First-principles data

Task: estimate the harmonic transition-state theory on RPBE//rev-vdW-DF2 result for the bond scission of adsorbed CH3NH2 that gives CH3NH* and H* on ruthenium (0001).
Answer: log10(k_f/s⁻¹) at 200 °C 0.1, log10(k_f/s⁻¹) at 300 °C 2.3, log10(k_f/s⁻¹) at 400 °C 3.9, log10(k_rev/s⁻¹) at 300 °C, per site at unit coverages 1.6 and log10 of the reactive sticking coefficient at 300 °C -9.4